When HgCuC2O6 (R-3, No. 148) is calculated with GGA-PBE, the electronic DOS in a window of about ±0.2 eV centered on the Fermi energy is 0.457 states/eV per atom, the electron spin polarization in an energy window around EF is -99.56 % and the largest single-site spin moment (m_max) is 0.602 Bohr magnetons.

When LaZn5 (P6/mmm) is calculated with PBEsol+SOC, the electronic DOS in a window of about ±0.2 eV centered on the Fermi energy is 0.389 states/eV per atom.

When Sn2SiC (R3m) is calculated with LDA, the electronic DOS in a window of about ±0.2 eV centered on the Fermi energy is 0.392 states/eV per atom and the Fermi velocity averaged over the Fermi surface is 7.564 10⁵ m/s.

We ran GGA-PBE on TaVC2 (P4/mmm, No. 123) (at the lattice parameters of TaVN2) and found that its electronic DOS in a window of about ±0.2 eV centered on the Fermi energy is 0.480 states/eV per atom and its Fermi velocity averaged over the Fermi surface is 5.414 10⁵ m/s.